DFT results

Within r²SCAN+rVV10, the band of the bend of OH bonded to Si (mixed with the Si-O stretch of OH bonded to Si; one mode per cell) at the reacting site after the step O-MoCl4* + H2S → O-MoCl3(SH)* + HCl (earlier: MoCl5 binds at O-H and loses Cl as HCl) on (101) surface of α-cristobalite SiO2 with 4.9 Q³ silanols/nm² (1.6 nm² surface cell) (remark: not checked against measurements; the product may have lower forms) is found to have an infrared intensity per cell for polarization perpendicular to the surface of 4.8 km/mol.